Calculated properties

HSE06 on r2SCAN geometries run on amorphous oxide with a metal composition of In:Ga:Zn = 1:2:1, Ga atom (bonded to 5 O; to 4 O without the defect; 2.59 Å from the defect) at interstitial H (charge -1; as a hydroxyl; nearest metals Ga at 2.3 Å, In at 2.4 Å, Ga at 2.6 Å, Zn at 2.6 Å and In at 2.6 Å) (remark: such values missed their lab check; a learned potential made the glass; metals trap two of the electrons, and in HSE06 such forms are almost never as stable as charge +1; includes a lasting rearrangement of the glass) finished: ⁷¹Ga C_Q = 12.1 MHz